Calculated properties

formula; symmetry; system; theory; calculated smallest direct gap [eV]
ordered Cd0.25Zn0.75Se0.5Te0.5; R3m; (11-20) facet, 8.4 Å film; HISS; 2.821